Simulation summary

[DFT (PBEsol)] CuCdAlTe3 (space group Cm, monoclinic): bulk elastic modulus = 51 GPa
[PET-OMat-S (machine-learned potential)] LaN2 (space group Fm-3m, cubic) (remark: doubtful: the cell is unstable against strain in DFT): bulk elastic modulus = 92 GPa
[MACE-MPA-0 (machine-learned potential)] YTaN2O (space group Ima2, orthorhombic): bulk elastic modulus = 188 GPa
[r2SCAN meta-GGA] MgSc2SnO6 (space group R3): bulk elastic modulus = 172 GPa
[DFT (PBEsol)] Fr3CsBrCl3 (space group Amm2, orthorhombic): bulk elastic modulus = 14 GPa
[PET-MAD-S 1.6 (machine-learned potential)] WMo5N3 (space group P3m1, trigonal): bulk elastic modulus = 257 GPa
[MACE-MPA-0 (machine-learned potential)] ZrW2TaC4 (space group C2/m, monoclinic): bulk elastic modulus = 283 GPa
[DFT (PBEsol)] TiPd5Si (space group P4/mmm): bulk elastic modulus = 199 GPa
[SevenNet-l3i5 (machine-learned potential)] V11Mo (space group Immm, orthorhombic): bulk elastic modulus = 183 GPa
[DFT (PBEsol)] MnNbGaC (space group P-6m2, hexagonal): bulk elastic modulus = 188 GPa
[MACE-MPA-0 (machine-learned potential)] SrFe2O6 (space group P63/mcm, hexagonal) (remark: not the ground state): bulk elastic modulus = 75 GPa
[r2SCAN meta-GGA] Gd3Al5O12 (space group Ia-3d, cubic), lattice fixed to that of Gd3Ga5O12: bulk elastic modulus = 137 GPa